{"compound": "Al₃ZnY₂", "space_group": "Fmmm", "method": "DFT-r2SCAN", "calculated band gap [eV]": 0.0}
{"compound": "HfZr3", "space_group": "P63/mmc", "system": "(20-21) surface", "method": "BEEF-vdW, on RPBE's structures", "adsorption energy of H by BEEF-vdW [eV]": -0.97}